We ran ωB97X-D3(BJ) on gaseous BMe2(hfac)⁺ (doublet, cation of: (hexafluoroacetylacetonato)dimethylborane) and found that its shortest B–C bond length (central atom to ligand) is 1.658 angstrom, its longest center-to-ligand B–C distance is 1.716 angstrom, its B–O distance (center to ligand) is 1.460 angstrom, its C–B–C angle is 98 °, its smallest C–B–O valence angle is 110 ° and its largest C–B–O bond angle is 113 °.